First-principles data

formula, space group, system, functional, remark, IP [eV]
(001) Sr4Ti3IrO12 surface, P4/m, "Sr2O2 termination above TiIrO4, from the bulk band edges", DFT-r2SCAN, -, 2.73
Ba2LaTaO6, P21/c, "(111) surface, ending in 2 O over 2 O and O, from the bulk band edges", DFT-r2SCAN, -, 5.61
Ba2CaO2F2, I4/mmm, "(101) surface, ending in F over Ba, from the bulk band edges", DFT-r2SCAN, -, 3.49
(110) CoCl2·H2O surface, Pna21, "Cl termination above H, from the bulk band edges", DFT-HSE06, -, 8.23
(10-1) double perovskite Sr2HoRuO6 surface, -, "O termination above O and O, from the bulk band edges", DFT-r2SCAN, 4f levels left out, 5.39
InV2O6, P-1, "(110) surface, ending in 2 O over 2 O and V2O, from the bulk band edges", DFT-HSE06, -, 6.94
(010) Ba3SiS5 surface, Pnma, "Ba termination above S, from the bulk band edges", DFT-HSE06, -, 3.79
(001) BaF3 surface, Pmmn, "2 F termination above Ba, from the bulk band edges", DFT-HSE06, -, 9.77